Calculations on Pca2₁ HfO2 with La on 6.25% and Ta on 6.25% of the cation sites (epitaxially strained to the (001) plane of the polar phase at +2% biaxial strain, in its own lowest-energy orientation, single Hf28La2Ta2O64 SQS) with r2SCAN+rVV10 yield an effective coordination number of La of 6.8, a mean bond length of La of 2.384 Å, an effective coordination number of Hf of 6.5, a mean bond length of Hf of 2.139 Å, an effective coordination number of Ta of 6.1 and a mean bond length of Ta of 2.039 Å. With r²SCAN, we obtain for Si on Hf's site next to Si on Hf's site in monoclinic HfO2 (P21/c) (net spin 0 μB at charge -2 and 1 μB at charge -3, in a metastable form at charge -2) (remark: a lower electronic state was found; one charge is never the lowest (negative U); the pair isn't bound at some charges; one charge would lose its carrier to a band; such values missed their lab check) a relaxation energy (charge -2, from the geometry of charge -3) of 1.78 eV. Calculations on the transition state of P penetration into the stepped Ru(10-15) surface (1.0 phosphorus atoms per square nanometre, between its most stable site on the surface and its most stable site 2.15 to 4.3 Å down) with rev-vdW-DF2 yield a vibrational frequency of P in the fixed host (lower of two modes across the path) of 491 cm⁻¹ and a vibrational frequency of P in the fixed host (higher of two modes across the path) of 501 cm⁻¹. Calculations on the reaction in water of the H2F3⁻ anion with the silicon nitride model compound Si(NHSiH3)2(NH2)-NHSiH3 to break the Si–N bond (plus 3 explicit H2O, etchant conc. 1 M, proceeding associatively) with ωB97M-V/SMD//B3LYP-D4 (remark: this method missed its lab check) yield an electronic energy of the reactant complex relative to the separated reactants of -68.3 kJ/mol, an electronic energy of the first transition state relative to the separated reactants (Si-F forms) of -56.4 kJ/mol, an electronic energy of the first intermediate relative to the separated reactants (adduct) of -133.9 kJ/mol, an electronic energy of the second transition state relative to the separated reactants (2 H transfers) of -95.0 kJ/mol, an electronic energy of the second intermediate relative to the separated reactants (adduct) of -125.3 kJ/mol and an electronic energy of the third intermediate relative to the separated reactants (adduct) of -119.7 kJ/mol. Calculations on carbon on the boron site next to carbon on the boron site (C_B–C_B) in cubic boron nitride (charge -1, spin 1/2, about C1 symmetry, nucleus: B with 4 N at 1.47 to 1.58 Å, 2.86 Å from the atom with the most spin) with HSE06 (remark: this charge is never the stable one; in a test radical the isotropic part was over 25% off the all-electron value) yield a principal ¹¹B hyperfine value (smallest in size) of -5.80 MHz, a principal ¹¹B hyperfine value (middle in size) of -9.30 MHz, a principal ¹¹B hyperfine value (largest in size) of -11.7 MHz and a core-polarization part of the isotropic ¹¹B hyperfine coupling of 0.17 MHz. With transition-state theory on r2SCAN+rVV10, we obtain for a single silver adatom at a close-packed step of Au(100) (remark: this method missed its lab check on barriers) a rate per path of hopping along the step's foot (25 °C) of 2.6e+06 s⁻¹, a rate per path of hopping along the step's foot (100 °C) of 4.2e+07 s⁻¹, a rate per path of hopping along the step's foot (250 °C) of 1e+09 s⁻¹ and a rate per path of hopping along the step's foot (400 °C) of 6.1e+09 s⁻¹. With rev-vdW-DF2, we obtain for the band of the symmetric Si-C stretch of CH3 bonded to Si (one mode per cell) at the reacting site before the step O-SiMe3* + Al2Me6 → O-Al2Me5* + SiMe4 (earlier: SiMe3(NMe2) binds at O-H and loses NMe2 as HNMe2) on surface-hydroxylated α-Al2O3(0001) with bridge-bonded OH at an areal density of 15.3 nm⁻² (cell area 1.4 nm²) a mean length of the stretching bonds of 1.894 Å. Calculations on an O atom (of a hydroxyl; neighbours Ga at 1.84 Å (which has 4 O), Zn at 2.05 Å (4 O); H at 0.981 Å; 0.98 Å from the defect) at interstitial H (charge +1; as a hydroxyl; nearest metals Ga at 2.4 Å, Zn at 2.5 Å, Ga at 3.1 Å, Ga at 3.2 Å and Ga at 3.3 Å) in In-Ga-Zn oxide (amorphous, 1:4:1 metal atomic ratio) (smeared by 1 eV, energy axis anchored to the peak position measured for ZnO) with r2SCAN with a full core hole (remark: such values missed their lab check; a learned potential made the glass; includes a lasting rearrangement of the glass) yield an onset of the O K-edge absorption (where the cross-section reaches 0.25 Mb) of 533.87 eV, a centroid of the O K-edge absorption (over 528 to 548 eV) of 539.41 eV, a peak energy of the O K-edge absorption (1st of 2 peaks) of 537.1 eV and a peak energy of the O K-edge absorption (2nd of 2 peaks) of 545.5 eV. With r2SCAN+rVV10, we obtain for a loss peak (mostly the N-H stretch of hydrogen-bonded NH2 bonded to Hf and Si; the higher in wavenumber of 2 such) in the infrared difference spectrum (after less before, reacting groups only, field normal to the surface, 20 cm-1 line width) of the step N-H* + N-Hf(NH2)3* → (N)2Hf(NH2)2* + NH3 (earlier: HfCl4 binds at N-H and loses Cl as HCl, then NH3 replaces the grafted group's Cl with NH2, releasing HCl (three times)) on β-Si3N4(0001) with 6.0 NH2 and 6.0 NH per nm² (1.5 nm² cell) (remark: such values missed their lab check in r2SCAN+rVV10; the product may have lower forms) a harmonic wavenumber of 3372 cm-1. Calculations on a Zn atom (bonded to 4 O at 1.93 to 2.01 Å) in In-Ga-Zn oxide (amorphous, 3:1:1 metal atomic ratio) (pristine structure from quench run 7) with r²SCAN (remark: such values missed their lab check; a learned potential made the glass) yield a quadrupole coupling C_Q of ⁶⁷Zn of 13.4 MHz and a field-gradient asymmetry η of 0.61. Calculations on an O atom (bonded to 2 Ga; to 3 Ga without the defect; 2.70 Å from the defect) at an O vacancy (charge 0; the missing O was bonded to 3 Ga; nearest metals Ga at 1.5 Å, Ga at 1.8 Å, Ga at 2.4 Å, Zn at 3.2 Å and Ga at 3.5 Å) in non-crystalline Ga-Zn oxide of metal composition Ga:Zn = 5:1 with r²SCAN (remark: such values missed their lab check; a learned potential made the glass) yield a quadrupole coupling C_Q of ¹⁷O of 5.80 MHz and a field-gradient asymmetry η of 0.73. With r2SCAN+rVV10, we obtain for the band of the S-H stretch of weakly hydrogen-bonded SH2 bonded to Zn (the highest in wavenumber of 3 such; one mode per cell) at the reacting site before the step S-H* + SiMe3(NMe2) → S-SiMe3* + HNMe2 on zinc-blende ZnS(110), with one H2S for each top Zn, a third of them split into SH and H (1.2 nm² cell) a harmonic wavenumber of 2445 cm-1 and a harmonic wavenumber with D in place of H of 1756 cm-1.